| Formula | Space group | Functional | Remark | Result |
|---|---|---|---|---|
| D1a WNi$_4$ | - | r2SCAN + Boltzmann transport | this method missed its lab check | phonon-limited electrical resistivity along a at 373 K 41.7 uOhm cm; phonon-limited electrical resistivity along c at 373 K 24.0 uOhm cm; orientationally averaged phonon-limited resistivity at 373 K 33.5 uOhm cm |
| Nb3B4 | Immm | r2SCAN + Boltzmann transport | this method missed its lab check | phonon-limited electrical resistivity along a at 373 K 10.9 uOhm cm; electron-phonon resistivity at 373 K along [010] 14.3 uOhm cm; phonon-limited electrical resistivity along c at 373 K 15.6 uOhm cm; orientationally averaged phonon-limited resistivity at 373 K 13.3 uOhm cm |